DFT results

crystal	symmetry	functional	result
PuTiO<sub>3</sub>Cl	C2/m	r²SCAN+U	shortest Ti–O bond length 1.86 angstrom; shortest Pu–O bond length 2.24 angstrom; shortest Pu–Cl bond length 2.95 angstrom
SrCaV<sub>2</sub>O<sub>6</sub>	Pmc2<sub>1</sub>	r²SCAN+U	shortest V–O bond length 1.85 angstrom; shortest Ca–O bond length 2.40 angstrom; shortest Sr–O bond length 2.51 angstrom
La2YInC	P4/mmm	r²SCAN	shortest Y–C bond length 2.49 angstrom; shortest La–C bond length 2.63 angstrom; shortest La–In bond length 3.62 angstrom
MnPt5Sn	P4/mmm	r²SCAN	shortest Pt–Sn bond length 2.72 angstrom; shortest Mn–Pt bond length 2.77 angstrom
Ti3CTe	Cmcm	r²SCAN	shortest Ti–C bond length 2.11 angstrom; shortest Ti–Te bond length 2.80 angstrom
Hf<sub>4</sub>C<sub>2</sub>BiP	P-6m2	r²SCAN	shortest Hf–C bond length 2.29 angstrom; shortest Hf–P bond length 2.64 angstrom; shortest Hf–Bi bond length 3.12 angstrom
C6HF3N4	P212121	r²SCAN+rVV10	shortest H–N bond length 1.03 angstrom; shortest C–N bond length 1.15 angstrom; shortest C–F bond length 1.33 angstrom
YAgS<sub>2</sub>	R-3m	r²SCAN+rVV10	shortest Ag–S bond length 2.34 angstrom; shortest Y–S bond length 2.73 angstrom